First-principles data

We ran r²SCAN+rVV10 with HSE06 band edges on I-42m Cu2CdSiTe4(001) on Cmcm SnSe(010) and found that its barrier height for holes going from Cu2CdSiTe4 to SnSe is -0.120 eV and its barrier height for electrons going from SnSe to Cu2CdSiTe4 is 0.530 eV.
When the F-43m InP(110)/R-3m Ba3Nb2O8(01-12) interface is calculated with r²SCAN+rVV10, the work per unit area to separate the interface into two free surfaces is 0.994 J/m², the minimum distance across the interface d_min is 2.20 Å and the interfacial dipole is 1.69 eV.
When the P6/mmm NbAu2(11-20)/Fm-3m PbS(100) interface is calculated with r²SCAN+rVV10 (remark: this method failed a lab check: work of separation), the work per unit area to separate the interface into two free surfaces is 1.74 J/m².
When the P6422 TaSi2(10-10)/I4/mmm ZrH2(112) interface is calculated with r²SCAN+rVV10, the work per unit area to separate the interface into two free surfaces is 3.38 J/m², the minimum distance across the interface d_min is 1.93 Å and the contact potential difference Φ(TaSi2) − Φ(ZrH2) is 0.787 eV.
We ran r²SCAN+rVV10 on the P4/mbm Mo3B2(100)/I4/mmm La2BiO2(103) interface and found that its work per unit area to separate the interface into two free surfaces is 1.98 J/m², its minimum distance across the interface d_min is 2.04 Å and its contact potential difference Φ(Mo3B2) − Φ(La2BiO2) is 0.961 eV.
When the Pm-3m TiIr3(110)/Pnma BaCu2S2(100) interface is calculated with r²SCAN+rVV10, the minimum distance across the interface d_min is 2.34 Å and the interfacial dipole is 0.333 eV.
When the Pd2Si/AlGaSb2(110) interface is calculated with r²SCAN with HSE06 band edges (remark: this method failed a lab check: a barrier's change between two contacts on one III–V crystal; this method failed a lab check: a barrier's change between two nitrides or other such compounds on Si or Ge), the n-SBH is 0.488 eV and the p-SBH is 0.359 eV.
When I-43d Cu15Si4(100) deposited on Fm-3m LaP(100) is calculated with r²SCAN+rVV10 with HSE06 band edges (remark: this method failed a lab check: a barrier's change between two metals on one substrate), the n-SBH is -0.391 eV and the p-SBH is 0.465 eV.